{"formula": "Ru (0001), bare", "case": "reaction Ru(chd)(CO)3 → C9H7O3Ru* + H* (by C-H scission; Ru(chd)(CO)3 = tricarbonyl(1,3-cyclohexadiene)ruthenium) at a full inhibitor layer of butanethiol (bound by BuSH → C4H9S* + ½ H2; 5.7 per nm²), less one molecule per cell,, 1.57 nm² cell", "xc": "optB88-vdW//r2SCAN+rVV10", "remark": "not checked against measurements; a product has no bond to the surface, and might desorb", "reaction energy from the separated reactants to the adsorbed products [eV]": 0.34}
{"formula": "conversion of adsorbed Mo(CH2CHCHCH2)2 and adsorbed oxygen into adsorbed Mo(CH2CHCHCH2)(CH2CHCCH2) and adsorbed OH on Mo(110)", "xc": "rev-vdW-DF2", "remark": "this method puts whole depositions too far uphill", "reaction energy at infinite separation of the adsorbed species [eV]": 0.79}
{"formula": "W (110), bare", "case": "reaction Mo(NtBu)2(NMe2)2 → Mo(NtBu)(NMe2)2* + NtBu* (Mo(NtBu)2(NMe2)2 = bis(tert-butylimido)bis(dimethylamido)molybdenum) at a full inhibitor layer of butanal (bound by butanal → C4H7O* + ½ H2; 4.0 per nm²), less one molecule per cell,, 1.48 nm² cell", "xc": "r2SCAN+rVV10", "remark": "not checked against measurements; a product has no bond to the surface, and might desorb", "reaction energy from the separated reactants to the adsorbed products [eV]": 0.05}
{"formula": "conversion of adsorbed NH3 and adsorbed fluorine into adsorbed NH2 and adsorbed HF on Rh(111)", "xc": "RPBE//rev-vdW-DF2", "remark": "not checked against measurements", "reaction energy at infinite separation of the adsorbed species [eV]": 0.16}
{"formula": "reaction CoCp2* → Co(cyclo[CCHCHCHCH])(Cp)* + H* on Co(0001)", "xc": "RPBE//rev-vdW-DF2", "remark": "this method puts whole depositions too far uphill", "reaction energy at infinite separation of the adsorbed species [eV]": -0.49}
{"formula": "*Si2H6 → *SiH3SiH2 + *H on the Co/Si-terminated CoSi(100) facet", "xc": "RPBE//rev-vdW-DF2", "remark": "not checked against measurements", "reaction energy at infinite separation of the adsorbed species [eV]": -0.41}
{"formula": "amorphous SiO2 with 4.1 OH per nm²", "case": "reaction C5H13O3Si* + H* → C5H14O3Si at a full inhibitor layer of trimethoxy(propyl)silane (bound by Si(nPr)(OMe)3 + H* → SiC5H13O2* + CH4O; 2.8 per nm²), 1.45 nm² cell", "xc": "optB88-vdW//r2SCAN+rVV10", "remark": "r2SCAN+rVV10 missed its lab check on layers' densities and losses; one patch of a glass that a learned potential made; the slab has a lower form", "reaction energy ΔE, products in the adsorbed state [eV]": 2.55, "reaction energy after desorption of the gaseous product [eV]": 3.84, "energy of desorption of the volatile product [eV]": 1.29}
{"formula": "elementary step MoCl5(ads) + H(ads) → MoCl4(ads) + HCl(ads) on the Si-terminated (110) surface of Mo5Si3", "xc": "RPBE//rev-vdW-DF2", "remark": "this method puts whole depositions too far uphill; a bond is so stretched that an adsorbate may be little more than its pieces", "reaction energy at infinite separation of the adsorbed species [eV]": 0.42}
{"formula": "clean (100)-oriented TiN surface", "case": "reaction [C2H3O2]* + Mo(PhEt)2 → [C2H3O2]Mo(PhEt)* + PhEt (Mo(PhEt)2 = bis(ethylbenzene)molybdenum) at a full inhibitor layer of acetic acid (bound by AcOH → C2H3O2* + ½ H2; 5.6 per nm²), 1.78 nm² cell", "xc": "optB88-vdW//r2SCAN+rVV10", "remark": "not checked against measurements", "reaction energy from the separated reactants to the adsorbed products [eV]": 1.35, "E(separated products) − E(separated reactants) [eV]": 1.96}
{"formula": "the reaction SiHCl2* → SiHCl* + Cl* on Si-terminated NbSi2(10-12)", "xc": "RPBE//rev-vdW-DF2", "remark": "not checked against measurements", "reaction energy at infinite separation of the adsorbed species [eV]": -0.63}
{"formula": "the reaction IrCl(CO)2* → IrCl(CO)* + CO* on Al/Ir-terminated IrAl(110)", "xc": "RPBE//rev-vdW-DF2", "remark": "this method puts whole depositions too far uphill", "reaction energy at infinite separation of the adsorbed species [eV]": -0.74}
{"formula": "*AlClF2 → *AlF2 + *Cl on the Al/Ni-terminated NiAl(110) facet", "xc": "optB88-vdW//rev-vdW-DF2", "remark": "this method puts whole depositions too far uphill", "reaction energy at infinite separation of the adsorbed species [eV]": 0.52}